Crystal & Symmetry & Functional & Result \\
\hline
MgMn$_3$C & P4mm, #99 & DFT (r2SCAN) & occupation n_3d per Mn atom 5.6; occupied Mn 3d band centre relative to E$_F$ -2.69 eV; occupation n_2p per C atom 3.7; occupied C 2p band centre relative to E$_F$ -4.32 eV \\
Pd$_3$CuAl & Cmcm, #63 & DFT (r2SCAN) & worst-axis ρ$_{0λ}$ 13.6 ×10⁻¹⁶ Ω m² \\
La$_8$AsSe$_3$S$_4$ & R$\bar{3}$m, #166 & r2SCAN+rVV10 & occupied As 4p band centre relative to E$_F$ -2.66 eV; occupation n_4p per Se atom 4.5; occupied Se 4p band centre relative to E$_F$ -4.24 eV; occupation n_3p per S atom 4.5; occupied S 3p band centre relative to E$_F$ -4.71 eV \\
ZnIn$_2$ & Fm$\bar{3}$m, #225 & DFT (r2SCAN) & reflectance at 450 nm 76 %; reflectance at 550 nm 86 %; reflectance at 633 nm 86 %; reflectance at 650 nm 87 % \\